optB88-vdW//rev-vdW-DF2 gives the reaction Ru(C2H5)Cp(CO)2(g) + CH3OH(g) → Ru(s) + 7/2 C2H4(g) + 3 CO(g) (remark: this method missed its lab check, putting depositions too far uphill) a reaction energy from total electronic energies of 3.90 eV, a Gibbs free energy change at 200 °C for gaseous reactants and products each at 1 bar of 0.20 eV, a Gibbs free energy change at 300 °C for gaseous reactants and products each at 1 bar of -0.49 eV and a Gibbs free energy change at 400 °C for gaseous reactants and products each at 1 bar of -1.17 eV.
rev-vdW-DF2 gives the reaction 2/3 Al(CH3)3(g) + MoO2Cl2(g) → Mo(s) + 2/3 AlCl3(g) + 2 CO(g) + 3 H2(g) (remark: this method missed its lab check, putting depositions too far uphill) a reaction energy from total electronic energies of 2.67 eV, a Gibbs free energy change at 200 °C for gaseous reactants and products each at 1 bar of -0.19 eV, a Gibbs free energy change at 300 °C for gaseous reactants and products each at 1 bar of -0.66 eV and a Gibbs free energy change at 400 °C for gaseous reactants and products each at 1 bar of -1.14 eV.